First-principles data

crystal & space group & case & method & mean atomic volume [Å³ per atom] \\
\hline
monoclinic ordered TiIrSi$_{0.5}$Ge$_{0.5}$ & #11 & external pressure of 8 GPa & r2SCAN & 14.3 \\